Computed values

The etch step (*O)3SiF + HF(g) + H2O(g) → (*O)2SiF2 + *OH + H2O(g) (HF breaking the Si-O back bond, with H2O as the proton's relay) on α-quartz SiO2(10-10) with 7.6 vicinal silanols per nm² (1.31 nm² cell) was studied in ωB97M-V//r2SCAN+rVV10 (remark: not checked against measurements; the reference surface relaxed to a lower form), where its combined adsorption energy of the two reactant molecules before reaction (negative = exothermic) equals -1.26 eV, its net reaction energy including product desorption, relative to the separated reactants equals 0.10 eV, its overall reaction energy at the most favorable site found, separated reactants to separated products equals -0.33 eV and its energy change from the separated reactants to the products as adsorbed, desorption not included equals -0.38 eV.